Calculated properties

| formula | symmetry | system | functional | remark | isotropic ⁹¹Zr HFCC [MHz] |
|---|---|---|---|---|---|
| monoclinic ZrO2 | P21/c | Hf on Zr's site next to Y on Zr's site, charge +1, spin 1, about C1 symmetry, nucleus: Zr with 7 O at 2.09 to 2.18 Å, 2.18 Å from the atom with the most spin | HSE06 | the isotropic part is numerically unsure by about 3 MHz; the isotropic part lacks core polarization | 12.2 |
| ordered Hf₀.₅Zr₀.₅O₂ | Pc | (W(Hf)–Al(Zr)) defect complex, polar orthorhombic phase, Hf and Zr in alternate (001) planes, charge +2, spin 1/2, about C1 symmetry, nucleus: Zr with 7 O at 2.06 to 2.30 Å, 3.64 Å from the atom with the most spin | DD-PBE0 on HSE06 geometries | the isotropic part is numerically unsure by about 3 MHz; the isotropic part lacks core polarization | 4.05 |